At the transition-state theory on optB88-vdW//r2SCAN+rVV10 level, the reaction O-[C3H9Si]* + HfCpCl3 → O-Hf(C5H5)Cl2* + [C3H9Si]Cl (HfCpCl3 = trichloro(cyclopentadienyl)hafnium) at a full inhibitor layer of (dimethylamino)trimethylsilane (bound by SiMe3(NMe2) + H* → SiC3H9* + C2H7N; 2.8 per nm²) on amorphous SiO2 with 4.1 OH per nm² (1.45 nm² cell, gas at 10 Pa) (remark: not checked against measurements; one patch of a glass that a learned potential made; the slab has a lower form; with estimated vibrations) shows a log10 of the site-normalized net reaction rate in s⁻¹ at 150 °C, with competing channels neglected of -16.5, a log10 of the site-normalized net reaction rate in s⁻¹ at 250 °C, with competing channels neglected of -13.8 and a log10 of the site-normalized net reaction rate in s⁻¹ at 350 °C, with competing channels neglected of -12.0.